When the (101) surface plane of Hf5Ru4Ni (space group P4/mmm) (12.5 Å film) is calculated with r2SCAN+rVV10 (remark: doubtful: it includes the strain energy of another functional's geometry), the surface energy per unit area is 3.1 J m-2.
We ran HSE06+D3(BJ) on Se substituting for Te (Se(Te)) (next to 3 Bi and 3 Sb) in BiSb3Te3 (space group C2/m) (1 in 18) (remark: doubtful: it includes the strain energy of another functional's geometry) and found that its energy of substitution is -0.2 eV.
When a thin film exposing the (001) face of RuNiSi (about 10 Å thick (on the ordered crystal's own axes)) is calculated with HSE06, the average DOS within approximately ±0.2 eV of the Fermi level is 0.446 states/eV per atom.
When a neutral Sn-on-Au antisite (Sn(Au)) (5-fold site) in Ba2Au3Sn4Ge (space group P-4m2) (30-atom cell, from the pure elements) is calculated with r2SCAN+SOC (remark: doubtful: it includes the strain energy of another functional's geometry), the E_form is 0.9 eV.
We ran PBEsol on the (0001) surface of Rh2In3 (space group P-3m1) (10.9 Å film) and found that its surface energy per unit area is 1.1 J m-2.
When the (11-20) surface plane of Co4Pd (space group R-3m) (6.3 Å film) is calculated with r2SCAN, the WF is 4.5 eV.
When V2Fe4Ni5Pt (space group I4mm) is calculated with r2SCAN, the magnetic moment per atom is 1.1 μB per atom.
We ran r2SCAN+D3(BJ) on Mo3VSe7Te (space group Cm) and found that its average spacing between neighboring layers is 6.432 Å.
We ran SG4 on an atomically thin sheet of TeSe2 and found that its conduction band minimum below the vacuum level is 5.0 eV.
When Al substituting for Sn (Al(Sn)) in ZrIrSn (space group P-62c) (1 in 12) is calculated with PBEsol, the average DOS within approximately ±0.4 eV of the Fermi level is 0.386 states/eV per atom.
We ran HSE06 on the (100) surface of HfNb2Sn (space group P21/m) (12.7 Å film) and found that its theoretical electronic band gap is 0.0 eV.
We ran r2SCAN+D3(BJ) on an atomically thin sheet of MoSSe (space group R3m) (4 layers) and found that its cleaving energy is 0.5 J m-2.
When Sc substituting for Zr (Sc(Zr)) in ordered Hf0.5Zr0.5Ir2Zn (space group P4/mmm) (1 in 4) is calculated with HSE12s (remark: doubtful), the average DOS within approximately ±0.4 eV of the Fermi level is 0.126 states/eV per atom.
We ran r2SCAN+D3(BJ) on a sheet of WMoSSe3 (space group P21/m) (1 layer) and found that its electron effective mass is 0.42 mₑ.
We ran Stillinger-Weber (force field) on ordered Hg0.2Zn0.8S0.2Te0.7Se0.1 (space group C2) and found that its mean atomic volume is 27 Å3/atom.
We ran r2SCAN on Tl substituting for Cd in Cu2CdSiS4 (space group I-42m) (1 in 5) and found that its net magnetic moment of the simulation cell (spin only) is 1 μ_B and its maximum spin magnetic moment on a single atom is 0.159 μ_B.
When Ni substituting for In in CuAu-ordered CuInS2 (space group P-4m2) (1 in 8) is calculated with PBEsol+U, the net magnetic moment of the simulation cell (spin only) is 3.002 μ_B and the maximum spin magnetic moment on a single atom is 1.466 μ_B.
We ran r2SCAN+SOC on HfZrN (space group P2/m) (remark: doubtful: it includes the strain energy of another functional's geometry) and found that its enthalpy of mixing ΔH_mix from the P-3m1 end members Hf2N and Zr2N is -0.695 meV per atom.
When TaMoC2 (space group P4/mmm) is calculated with PBEsol, the average DOS within approximately ±0.4 eV of the Fermi level is 0.471 states/eV per atom.
When the (11-20) surface of MgCd4S3Se2 (space group R3m) (4.2 Å film) is calculated with HSE06, the theoretical Eg^dir is 3.145 eV.
We ran r2SCAN on the (10-10) surface plane of La6AlTe2 (space group P-62m) (22.4 Å film) and found that its mean distance to the closest neighbouring atom is 3.238 Å, its extent of the slab's atomic coordinates along the surface normal is 20.65 Å and its minimum interatomic distance is 3.087 Å.
We ran HSE06 on an atomically thin sheet of GeTiSe3 (space group R-3) (2 layers) and found that its ionisation energy is 5.4 eV.
We ran MS-PBEl on Rb3Na2AuSb2 (space group R-3m) and found that its theoretical electronic band gap is 1.1 eV.
When the (11-20) surface plane of CaAl2Si2-type BaMg2As2 (8.9 Å film) is calculated with r2SCAN, the ionisation energy is 4.2 eV.